Calculated properties

HfNCl2* → HfNCl* + Cl* on Hf/N-terminated HfN(100) by optB88-vdW//rev-vdW-DF2 (remark: the same calculation in rev-vdW-DF2 missed its lab check; the program warned about an electronic state) → barrier height from the adsorbed reactant to the transition state 0.94 eV
cleavage of adsorbed SiBr2Cl into adsorbed SiBrCl and one Br adatom on the Si-terminated (021) face of TiSi2 in the C49 structure (lattice constants ordered a < c < b) by rev-vdW-DF2 (remark: not checked against measurements) → ΔE of reaction with adsorbates at infinite separation -0.74 eV
w-AlN, As replacing N, charge state +2, 2 unpaired electrons, free-carrier scattering neglected, defect concentration 1 × 10²⁰ cm⁻³, directionally averaged by r²SCAN + T-matrix and Boltzmann transport (remark: this method missed its lab check on dopants that give free carriers; the defect's scattering is probably a little low; leaves out scattering by the defect's spin or reorientation; rough, as its electronic state depends on the k-points) → phonon thermal conductivity at room temperature with defect-induced force-constant changes but no mass difference 89.9 W/m-K
hexagonal PdMgY in P-62m, structure optimized with r2SCAN by r²SCAN + Boltzmann transport with a constant relaxation time (remark: this method missed its lab check on Hall coefficients for a constant mean free path; the mean Hall coefficient's sign depends on the scattering that is assumed; so anisotropic that a polycrystal's value can lie far from the mean) → ordinary low-field Hall coefficient RH for B ∥ a at 295 K (negative for electrons) -0.930 ×10⁻¹⁰ m³/C, ordinary weak-field Hall coefficient at 295 K with the field along the c axis (negative for electron-like carriers) -8.74 ×10⁻¹⁰ m³/C, orientationally averaged weak-field ordinary Hall coefficient at 295 K -3.53 ×10⁻¹⁰ m³/C
4H-SiC in P63mc, Si monovacancy, at the k site of the Si sublattice, magnetization 3 μB (charge state -1) and 2 μB (charge state -2), metastable geometry in charge state -1 by HSE (remark: such energies were too low in their lab check) → vertical emission energy for radiative capture of an electron by the defect in charge state -1 0.44 eV, E_opt (vertical), electron photoionization to the conduction band from charge -2 1.09 eV, vertical photoluminescence energy for hole capture at charge -2 2.05 eV, E_abs for hole photoemission to the valence band from q = -1 (vertical) 2.70 eV
Pd adatom on freestanding monolayer 1T-PtSe2 by rev-vdW-DF2 (remark: not checked against measurements) → E^f[D^0] with fcc Pd as the Pd reservoir 1.58 eV
cubic AlNi in Pm-3m, free-standing (110) slab, 0.81 nm thick,, 4 ML, T = 300 K, I ∥ [1-10] by RPBE on rescaled r²SCAN geometries (remark: not checked against measurements) → ballistic-limit G/W 11.3 G₀/nm, ballistic conductance per unit cross-sectional area 1.06 ×10¹⁵ S/m², ballistic conductance per unit area normalised by its bulk value 1.07, conductivity relative to bulk at the same constant relaxation time 0.941
amorphous oxide with a metal composition of In:Ga:Zn = 10:1:1, In atom (bonded to 6 O; 3.72 Å from the defect) at interstitial H (charge -1; as H on metal; nearest metals In at 1.8 Å, In at 2.1 Å, In at 2.9 Å, In at 2.9 Å and In at 3.2 Å) by r²SCAN (remark: such values missed their lab check, which had only other elements; a learned potential made the glass; usually not the lowest form at this charge) → C_Q (e²qQ/h) of ¹¹⁵In -166 MHz, ηQ 0.09